Calculated properties

- tetragonal AgHfMgZr in P4mm, (110) face, 4.5 Å thick layer: mTASK E_vac − EF 2.80 eV
- triclinic Au6Cu3Ga2 in P-1, (100) face, 13.7 Å thick layer: PBEsol (remark: doubtful: the cells may differ in a second way, such as a distortion that only some of them made, so their differences needn't come from the stated change) E_vac − EF 4.78 eV
- GeNiY2, thin film exposing the (010) face, about 8 Å thick, orientation given in the ordered crystal's axes, with palladium in place of the outermost nickel: r²SCAN E_vac − EF 3.32 eV
- orthorhombic Ir2Rh in Immm, (001) face, 4.0 Å thick layer: v2-sregTM E_vac − EF 4.89 eV
- tetragonal Ga2In2Mg in P4/mbm, (100) face, 7.2 Å thick layer: BEEF-vdW E_vac − EF 4.14 eV
- tetragonal AuLa5 in P4/mmm, (110) face, 5.3 Å thick layer: r²SCAN E_vac − EF 2.78 eV
- monoclinic Ni8P2Sc in C2/m, (001) face, 13.4 Å thick layer: HSE06 E_vac − EF 4.57 eV
- cubic Cu3Ge (tricopper germanide) in Pm-3m, (311) face, 11.0 Å thick layer: r²SCAN+SOC E_vac − EF 4.51 eV; vs observed: Cu3Ge (ε1 (orthorhombic), Pmmn): work function 4.47 eV (film, epitaxial on c-plane sapphire, twinned, average over surface, KPFM)
- hexagonal Al3Ca3IrSi2 in P-62m, (10-10) face, 11.8 Å thick layer: r²SCAN+rVV10 E_vac − EF 2.98 eV
- Ti2ZnGe3, (110) film, about 8 Å thick (on the ordered crystal's own axes): HSE06 E_vac − EF 4.23 eV
- ZrTa5Ru6 in P2/m, (001) surface, 20.4 Å film: PBEsol E_vac − EF 4.68 eV
- tetragonal CuTa2W in P4/mmm, (110) face, 9.2 Å thick layer: HSE06 E_vac − EF 4.84 eV
- orthorhombic C4NiSc3 in Immm, (100) face, 5.1 Å thick layer: HSE06 E_vac − EF 3.69 eV
- tetragonal Zn3Zr2 in P4/mbm, (100) face, 9.7 Å thick layer: r²SCAN+D3(BJ)-ATM E_vac − EF 3.34 eV
- Fr2WOCl5 in I4mm, (100) surface, 3.6 Å film: HSE06 E_vac − EF 4.41 eV
- AuBaNiSn2, thin film exposing the (100) face, about 9 Å thick, orientation given in the ordered crystal's axes, with indium in place of the outermost tin: PBEsol E_vac − EF 3.53 eV